DFT results

## the Σ43 (335)[1-10] symmetric tilt grain boundary in fcc Cu, pulled along its normal at 0 K with the lateral lattice held, 44-site bicrystal 2.5 Å across at its narrowest with boundaries 12 Å apart, 450 eV cutoff, strain counted from the clean bicrystal's length, tension positive
RPBE results
remark: the cell's two boundaries interact; not fully relaxed
normal stress at 17.25% strain: 9.6 GPa
normal stress at 18% strain: 9.0 GPa

## Ir Σ3 (112)[1-10] symmetric tilt grain boundary (fcc), extension normal to the interface at 0 K, in-plane cell vectors frozen, 32-site bicrystal, minimum width 2.7 Å, interfaces 13 Å apart, 450 eV kinetic energy cutoff, strain relative to the solute-free bicrystal length, tensile stress positive
r²SCAN results
normal stress at 0% strain: 0.2 GPa
normal stress at 3% strain: 15.7 GPa
normal stress at 6% strain: 25.7 GPa
normal stress at 9% strain: 31.6 GPa
normal stress at 12% strain: 36.3 GPa
normal stress at 12.75% strain: 36.5 GPa